r²SCAN gives Sn on Ru's site in RuAl (Pm-3m) (remark: not checked against measurements; may not be converged with the cell's size) a relative formation energy of Sn (most stable site = 0) under extreme Ru-rich conditions, at which a native defect forms at no energy cost of 1.68 eV, a relative formation energy of Sn (most stable site = 0) under extreme Al-rich conditions, at which a native defect forms at no energy cost of 0.00 eV and a ΔE$_{f}$ relative to the most stable Sn site (midpoint chemical potentials) of 0.73 eV.
GGA-PBEsol gives tin substituting for silicon (SnSi) in cobalt monosilicide (No. 198) (remark: not checked against measurements) a relative formation energy of Sn (most stable site = 0) under extreme Co-rich conditions, at which a native defect forms at no energy cost of 0.00 eV, a relative formation energy of Sn (most stable site = 0) under extreme Si-rich conditions, at which a native defect forms at no energy cost of 0.00 eV and a ΔE$_{f}$ relative to the most stable Sn site (midpoint chemical potentials) of 0.00 eV.